Simulation summary

When hexagonal Al1 N2 P1 in #187 is calculated with r²SCAN, the computed band gap is 0.00 eV.
When rocksalt CdS is calculated with HSE06, the computed band gap is 0.87 eV. In experiments on CdS (wurtzite, P63mc), the band gap is 2.42 eV (at Γ).
We ran revPBE+D3(BJ) on cubic Bi1 Tl1 in #221 and found that its computed band gap is 0.00 eV.
We ran PW91 on Zn4SSe2Te in P3m1 (+1.6% biaxial strain in the (0001) plane) and found that its computed band gap is 0.40 eV.
When cubic Ta1 W1 in #221 is calculated with WC, the computed band gap is 0.00 eV.
When tetragonal ordered Hf₀.₅Zr₀.₅GeO₄ in #119 is calculated with PBEsol, the computed band gap is 4.23 eV.
We ran HSE06 on tetragonal ordered SrZr₀.₅Ti₀.₅O₃ in #123 and found that its computed band gap is 3.25 eV.
When trigonal Mo3 Nb1 S4 Se4 in #156 (biaxial ε∥ = +4.5%, (0001) plane) is calculated with LDA, the computed band gap is 0.00 eV.